anatase TiO2 (I41/amd), F on O's site next to N on O's site, charge 0, atom: Ti with 4 O at 1.82 to 2.09 Å, 1 N at 1.91 Å and 1 F at 2.08 Å, 1.9 Å from the defect / HSE06 ΔSCF on r2SCAN geometries (remark: such values missed their lab check, which had only other elements) / E_B(Ti 2p) − E_B(Ti 2p, perfect crystal): -0.83 eV
amorphous HfO2 and amorphous SiO2 between TiN(001) electrodes with 1.7 more O per nm², Ti atom (bonded to 5 N at 2.02 to 2.16 Å and 1 F at 2.23 Å; bonded to the added F; in the electrode's outer plane against the amorphous SiO2) at F on O's site (2.1 Å into the amorphous SiO2 from the electrode's outer plane) in a stack / PBEsol ΔSCF on r2SCAN geometries (remark: atoms' shifts narrowly missed their lab check; one small model of the interface) / Ti 2p core-level shift relative to the same atom in the defect-free structure: -0.64 eV / Ti 2p ΔBE, initial-state part (with defect minus without, same atom): -0.41 eV / core-hole screening contribution to the Ti 2p shift with respect to the same atom in the absence of the defect: -0.23 eV
a-HfO2 between two TiN(001) contacts, Ti atom (bonded to 5 N at 2.03 to 2.14 Å; 2.1 Å from the defect's centre; in the electrode's outer plane) at an O vacancy (2.0 Å into the amorphous HfO2 from the electrode's outer plane) in a stack / r2SCAN ΔSCF (remark: atoms' shifts narrowly missed their lab check; one small model of the interface; the stack has a lower, rebuilt form) / Ti 2p core-level shift relative to the same atom in the defect-free structure: -0.49 eV
TiN(001)/a-Al2O3/TiN(001) stack with 5.2 extra O atoms per nm², Ti atom (bonded to 1 H at 1.98 Å and 5 N at 2.02 to 2.17 Å; bonded to the added H; in the electrode's outer plane) at H on O's site (1.8 Å into the amorphous Al2O3 from the electrode's outer plane) in a stack / PBEsol ΔSCF on r2SCAN geometries (remark: atoms' shifts narrowly missed their lab check; one small model of the interface; the stack has a lower, rebuilt form) / Ti 2p core-level shift relative to the same atom in the defect-free structure: -0.44 eV / Ti 2p ΔBE, initial-state part (with defect minus without, same atom): -0.32 eV / core-hole screening contribution to the Ti 2p shift with respect to the same atom in the absence of the defect: -0.12 eV
metal-insulator-metal stack of monoclinic (010) ZrO2 with (001) TiN electrodes and an additional oxygen dose of 5.5 × 10¹⁴ atoms/cm², Ti atom (bonded to 1 O at 1.98 Å and 5 N at 2.09 to 2.14 Å; 2.2 Å from the defect's centre; in the electrode's outer plane) at an O vacancy (2.0 Å into the monoclinic ZrO2(010) from the electrode's outer plane) in a stack / r2SCAN ΔSCF (remark: atoms' shifts narrowly missed their lab check; one small model of the interface; includes a wider rearrangement of the stack; atoms move off their sites; the defect has rebonded away from its first site) / Ti 2p core-level shift relative to the same atom in the defect-free structure: -0.53 eV
TiN(001)/a-SiO2/TiN(001) stack with 1.7 extra O atoms per nm², Ti atom (bonded to 1 O at 1.78 Å and 5 N at 2.08 to 2.38 Å; bonded to the added O; 0.3 Å outside the electrode's outer plane) at interstitial O (2.0 Å into the amorphous SiO2 from the electrode's outer plane) in a stack / LAK ΔSCF on r2SCAN geometries (remark: atoms' shifts narrowly missed their lab check; one small model of the interface) / Ti 2p core-level shift relative to the same atom in the defect-free structure: 0.81 eV
monoclinic HfO2 (P21/c), Ti on Hf's site next to interstitial O, charge 0, on the O site with 3 Hf at 2.04 to 2.14 Å, atom: Ti with 7 O at 1.89 to 2.38 Å, part of the defect / HSE06 ΔSCF on r2SCAN geometries (remark: such values missed their lab check, which had only other elements) / Ti 2p XPS chemical shift vs. Ti on the Hf site (q = 0): -0.01 eV
orthorhombic Hf0.5Zr0.5O2 sandwiched between two TiN(111) electrodes with 5.6 extra O/nm², Ti atom (bonded to 3 N at 2.06 to 2.14 Å, 1 C at 2.08 Å and 2 O at 2.14 to 2.23 Å; bonded to the added C; in the electrode's outer plane that the polarization points towards) at interstitial C (1.4 Å outside the electrode's outer plane that the polarization points towards) in a stack / PBEsol ΔSCF on r2SCAN geometries (remark: atoms' shifts narrowly missed their lab check; one small model of the interface; the oxide has a head-to-head domain wall; includes a wider rearrangement of the stack) / Ti 2p core-level shift relative to the same atom in the defect-free structure: -0.12 eV / Ti 2p ΔBE, initial-state part (with defect minus without, same atom): -0.28 eV / core-hole screening contribution to the Ti 2p shift with respect to the same atom in the absence of the defect: 0.16 eV
m-phase HfO2(001) contacted on both sides by Ti3AlC(001), Ti atom (bonded to 2 C at 2.02 Å, 1 O at 2.05 Å and 2 Al at 2.83 to 2.91 Å; bonded to the added O; 2.2 Å into the electrode from the electrode's outer plane) at interstitial O (4.1 Å into the electrode from the electrode's outer plane) in a stack / PBEsol ΔSCF on r2SCAN geometries (remark: atoms' shifts narrowly missed their lab check; one small model of the interface; the stack's own moments are left out) / Ti 2p core-level shift relative to the same atom in the defect-free structure: 0.27 eV / Ti 2p ΔBE, initial-state part (with defect minus without, same atom): 0.23 eV / core-hole screening contribution to the Ti 2p shift with respect to the same atom in the absence of the defect: 0.04 eV
beta-silicon nitride, Ti-vacancy pair (Ti_Si–V_N), charge +1, on the N site with 3 Si at 1.73 Å, atom: Ti with 4 N at 1.86 to 2.76 Å, part of the defect / r2SCAN ΔSCF (remark: such values missed their lab check, which had only other elements; less sure, as charge may have moved towards the hole) / Ti 2p XPS chemical shift vs. Ti on the Si site (q = 0): 0.78 eV / core-hole screening contribution to the Ti 2p binding-energy shift with respect to substitutional Ti_Si with charge 0: -0.44 eV